With PET-MAD-S 1.6 (machine-learned potential), we obtain for a neutral vacant aluminum site (site 2 of 5) in trigonal WMoAl10 (#149) (36-atom cell, μi = μi(pure element)) a formation energy of 1.66 eV.
Calculations on a neutral tantalum antisite on the titanium site in monoclinic TiTaNbO6 (#12) (36-atom cell, μi = μi(pure element)) with PET-MAD-S 1.6 (machine-learned potential) yield a formation energy of 1.13 eV.
With PET-OMat-S (machine-learned potential), we obtain for a neutral Al-on-In antisite in InAl3N4 (Pm) (32-atom cell, from the pure elements) a formation energy of -3.40 eV.
Calculations on a neutral H interstitial in NiIn2 (Fm-3m) (24-atom cell, Ni-rich) with SevenNet-0 (machine-learned potential) yield a formation energy of 0.35 eV.
Calculations on the neutral oxygen self-interstitial in rhombohedral InCu3O2 (#166) (24-atom cell, μi = μi(pure element)) with DFT (PBE) yield a formation energy of -0.86 eV.
With r2SCAN meta-GGA, we obtain for a neutral vacant hafnium site (3-fold site) in rhombohedral Hf2Mo2C3 (#160) (28-atom cell, μi = μi(pure element)) a formation energy of 4.01 eV.
Calculations on the neutral lithium self-interstitial in ferroelectric LiTaO3 (#161) (40-atom cell, μi = μi(pure element)) with MACE-MPA-0+D3(BJ) (machine-learned potential) yield a formation energy of -0.72 eV.
With PET-OMat-S (machine-learned potential), we obtain for a neutral Ge vacancy (site 2 of 2) in GeSi4 (Cm) (30-atom cell, Si-rich) a formation energy of 3.47 eV.
With PET-OMat-S (machine-learned potential), we obtain for a neutral rhodium antisite on the titanium site in L12 TiRh3 (32-atom cell, Ti-rich growth conditions) a formation energy of 3.59 eV.
Calculations on a neutral arsenic antisite on the iron site in löllingite (FeAs2) (24-atom cell, Fe-rich growth conditions) with PET-OMat-S (machine-learned potential) yield a formation energy of 3.37 eV.
Calculations on a neutral C vacancy in HfZrC2 (R-3m) (28-atom cell, from the pure elements) with DFT (PBE) (remark: doubtful: it includes the strain energy of another functional's geometry) yield a formation energy of 1.33 eV.
Calculations on the neutral copper interstitial in monoclinic ZrS2 (#14) (24-atom cell, S-rich growth conditions) with DFT (PBE) (remark: doubtful: it includes the strain energy of another functional's geometry) yield a formation energy of 0.49 eV.